## orthorhombic SiSn in Pmma, (001)-oriented surface, H-passivated thin film, t = 6.1 Å
DFT-HSE06 results
calculated minimum vertical band gap: 1.777 eV

## orthorhombic AuHO2 in Pmn2_1, isolated sheet, number of layers: 1
rVV10 results
remark: doubtful
electron affinity: 5.2 eV

## Hf3ZrO8 in Pmm2, neutral O vacancy (site 1 of 6), 24-atom cell
DFT-r2SCAN results
largest displacement of a host atom: 0.105 Å

## orthorhombic YIn2N3 in Immm, (010)-oriented surface, 4.8-Å-thick slab
DFT-PBEsol results
electron affinity: 3.6 eV

## Ga3AlN4 in Pm
DFT-PBE results
remark: doubtful: it includes the strain energy of another functional's geometry
formation energy from the elements: -0.8 eV atom⁻¹

## monoclinic Hf3ZrS5Se3 in Pm, isolated sheet, 2 layers thick
r²SCAN+rVV10 results
IP: 6.2 eV

## rhombohedral InGaN2 in R3m, neutral In-site vacancy, 28-atom supercell
r²SCAN+D4 results
total spin magnetic moment of the cell: 3 μ_B
largest atomic spin magnetic moment: 0.638 μ_B

## chalcopyrite AgInS2 in I-42d, (110) surface, 8.2 Å film
PBEsol+D3 results
IP: 5.9 eV

## Mg2GeSiO6 in R3, neutral Mg-on-Si antisite, 40-atom cell
DFT-PBE results
total spin magnetic moment of the cell: 2 μ_B
largest atomic spin magnetic moment: 0.169 μ_B

## hexagonal Ti2Ga in P6_3/mmc, (10-10)-oriented surface, 15.5-Å-thick slab
DFT (LDA) results
remark: doubtful: it includes the strain energy of another functional's geometry
E_surf: 2.5 J/m2

## chalcopyrite BeSiN2, (110)-oriented surface, 8.6-Å-thick slab
DFT-HSE06 results
calculated bandgap energy: 4.0 eV

## orthorhombic HfVO4 in Cmmm, (010)-oriented surface, 6.7-Å-thick slab
DFT-PBE results
DOS within ~0.2 eV of EF: 0.299 states/eV per atom
largest atomic spin magnetic moment: 1.070 μ_B